Calculated properties

| compound | space group | system | method | remark | electron affinity [eV] |
|---|---|---|---|---|---|
| AsCd2Cl | P3m1 | (11-20)-oriented surface, 4.5 Å film | DFT (PBE) | - | 3.75 |
| tetradymite-type Sb2SeTe2 | - | nanosheet, 1 layer | HSE03 | - | 4.18 |
| InLiS2 | - | slab cut parallel to the (11-20) plane, about 8 Å thick (on the ordered crystal's own axes), with Te for the outermost S | HSE06@PBE | - | 3.59 |
| Si3C2Ge | Imm2 | (100) surface, 9.7 Å film | DFT (r2SCAN) | - | 4.78 |
| AlGa2P3 | P3m1 | (11-20)-oriented surface, 7.7 Å film | PBE+SOC | - | 4.25 |
| ordered In0.5Ga0.5S | P6_3mc | nanosheet, 2 layers | HSE06@PBE | doubtful | 4.54 |
| ordered As2Se0.5S2.5 | - | nanosheet | WC | - | 3.78 |
| ScInN2 | P4/mmm | (110) surface, 9.1 Å film | DFT (PBEsol) | - | 3.76 |